Simulation summary

Task: estimate the DFT (r2SCAN) result for orthorhombic WCa2C2 (No. 62).
Answer: computed band gap Eg 0.00 eV

Task: estimate the DFT-PBE result for tetragonal lithium hexafluoromanganate(IV) (No. 136).
Answer: ρ 3.14 g/cm3, energy relative to the most stable decomposition products -54 meV/atom and E_coh 4.24 eV per atom

Q: What does DFT (r2SCAN) give for CaLuRu2B4 (P21/m)?
A: The atomic volume is 12.2 Å3/atom.

Task: estimate the DFT (r2SCAN) result for orthorhombic IrOs6 (No. 62).
Answer: bulk modulus 424 GPa

Q: What does DFT (r2SCAN) give for hexagonal Be2Re3W3Si (No. 189)?
A: The atomic volume is 13.3 Å3/atom.

Q: What does DD-RSH-CAM with spin-orbit coupling give for KTl3Cl4 (Pm-3m)?
A: The computed band gap Eg is 3.63 eV.

Task: estimate the r²SCAN+U result for monoclinic FeTlF4 (No. 15).
Answer: ρ 6.17 g/cm3 and energy relative to the most stable decomposition products -24 meV/atom

Task: estimate the DFT (r2SCAN) result for rhombohedral PbRh3Sr2 (No. 166).
Answer: computed band gap Eg 0.00 eV

Task: estimate the DFT (r2SCAN) result for orthorhombic LuGdS3 (No. 62).
Answer: E_form -2.33 eV per atom

Task: estimate the DFT (r2SCAN) result for Li6CCl2 (Immm).
Answer: atomic volume 14.9 Å3/atom

Task: estimate the r²SCAN+rVV10 result for orthorhombic TaRbOF4 (No. 71).
Answer: ρ 4.24 g/cm3 and E_coh 5.62 eV per atom

Task: estimate the r²SCAN+D4 result for PtAu2Cl4 (C2/m).
Answer: computed band gap Eg 1.82 eV